First-principles data

O vacancy decorated with 2 H atoms near the amorphous HfO2/amorphous InGa3Zn2O8 interface (0.2 Å deep in a-HfO2, measured from interface 1) was studied in r2SCAN (remark: one site in one model; includes a wider rearrangement of the stack; a lower structure may be missing; the passivant doesn't stay bonded at the defect; not checked against measurements), where its binding energy (positive if bound) relative to 2 separate atoms of interstitial H 3.8 Å into the amorphous HfO2 (Fermi level at the VBM of amorphous InGa3Zn2O8) equals -0.67 eV, its binding energy (positive if bound) relative to 2 separate atoms of interstitial H 3.8 Å into the amorphous HfO2 (Fermi level at mid-gap of amorphous InGa3Zn2O8) equals -0.67 eV and its binding energy (positive if bound) relative to 2 separate atoms of interstitial H 3.8 Å into the amorphous HfO2 (Fermi level at the CBM of amorphous InGa3Zn2O8) equals -0.67 eV.